| Compound | System | Method | Remark | Binding energy (positive if bound) relative to 3 separate atoms of interstitial H 5.5 Å into the Si (Fermi level at the VBM of Si) [eV] | Binding energy (positive if bound) relative to 3 separate atoms of interstitial H 5.5 Å into the Si (Fermi level at mid-gap of Si) [eV] | Binding energy (positive if bound) relative to 3 separate atoms of interstitial H 5.5 Å into the Si (Fermi level at the CBM of Si) [eV] |
|---|---|---|---|---|---|---|
| a Si vacancy with added 3 H near the interface of Si4O5N2 on Si(001) | 1.0 Å into the Si from interface 1 | r2SCAN | one site in one model; not checked against measurements | 4.50 | 5.53 | 5.73 |